First-principles data

GaAs(110) surface carrying 5.9 adsorbed bromine atoms per nm², with no adsorbates beforehand, cell area 1.35 nm²
functional: r2SCAN+rVV10
remark: a rebuilt layer, which a real surface needn't reach; from a provisional projection
⟨ICOHP⟩ of intact Ga–As back bonds, before modification, surface Ga sites taking up 1 added Br: -5.17 eV
avg. ICOHP (Ga–As back bonds, intact), after modification, surface Ga bound to 1 added Br: -5.08 eV